When sulfur impurity at the CSL Σ9 (221)[11̄0] symmetric tilt boundary in fcc iridium (solute swapped for an Ir atom 1.9 Å from the plane of the boundary, one per 0.89 nm² of boundary area) is calculated with r2SCAN (remark: this method missed its lab check), the E_seg vs. substitutional solute in bulk Ir (E_seg < 0: segregation favored) is -0.61 eV.